formula & space group & system & theory & remark & result \\
\hline
Ta2AlC & P6_3/mmc & Co diffusion by exchange with a vacancy, occupying the Al lattice site, associated with a missing Al atom & PBEsol on r2SCAN geometries & the same calculation in r2SCAN missed its lab check; a lower path may be missing & activation energy of diffusion at a fixed vacancy concentration 0.79 eV \\
single O atom inserted into amorphous Ta36Si14N50 & - & averaged over the simulated samples & DFT-r2SCAN & not checked against measurements; the glass itself settled at a site, which makes this unsure; a cell of the glass isn't fully settled; a learned potential made the glass & zero-point correction to the solution energy at the most stable site (from triplet O2 gas) 0.04 eV \\
Ga-Sb bond breaking by HBr(aq) in GaSb modeled as a Ga(OH)2(H2O)-SbH2 cluster & - & microsolvated by 3 additional H2O, c(preassociated etchant) = 1 mol/L, direct path without an adduct & ωB97M-V/SMD//B3LYP-D4 & this method missed its lab check; includes the metal's uptake of water; the metal may hold too few waters & electronic energy of the reactant complex relative to the isolated reactants -97.3 kJ mol⁻¹; electronic energy of the first transition state relative to the separated reactants (H transfer) 22.8 kJ/mol; electronic energy of the intermediate relative to the separated reactants (with the bond whole and no new group other than water on the metal) -28.1 kJ/mol; electronic energy of the second transition state relative to the separated reactants (Ga-Br forms and Ga-Sb breaks) -17.7 kJ/mol; electronic energy ΔE of the product complex referenced to the free reactants -69.3 kJ mol⁻¹ \\
Ge-Ge bond-breaking attack of OH⁻(aq) on the Ge(GeH3)(OH)2-GeH3 cluster model of germanium & - & 3 extra explicit H2O, [etchant] = 1 M, associative pathway & r2SCAN-D4/SMD//B3LYP-D4 & this method missed its lab check & ΔG of the product complex vs. separated reactants (25 °C) -3.1 kJ mol⁻¹ \\
t-ZrO2:Mn (P42/nmc) with 3.12% Mn on the cation sublattice and 1.56% charge-compensating V_O on the O sublattice & - & 0 GPa, Zr31MnO63 quasirandom supercell, single configuration & r2SCAN+rVV10 & - & mean Bader net atomic charge on manganese 1.52 e; mean Bader net atomic charge on zirconium 2.69 e; mean Bader net atomic charge on oxygen -1.35 e \\
gaseous Mg(vinyl)2 & - & name: divinylmagnesium & ωB97M-V//ωB97X-D3(BJ) & not checked against measurements & IE_v 8.95 eV; IP_ad 8.44 eV; EA (adiabatic) 0.16 eV; anion vertical electron detachment energy (VEDE) 0.70 eV \\
Hf(NMe2)4 adsorbed on amorphous HfO2 with 6.7 F per nm² & - & adsorbed as the whole molecule, 0.84 per square nanometre & rev-vdW-DF2//r2SCAN+rVV10 & not checked against measurements; one small patch, and a learned potential made the glass; the surface is metastable, as it has a lower form & E_ads (negative for stable adsorption) -2.30 eV \\
alpha-Al2O3 & - & H–H complex (H_i–H_i), charge +2, atom: O with 1 H at 0.99 Å and 3 Al at 1.90 to 2.03 Å, 1.0 Å from the defect & PBEsol ΔSCF on r2SCAN geometries & such values missed their lab check & O 1s binding energy shift with respect to the pristine bulk 2.33 eV \\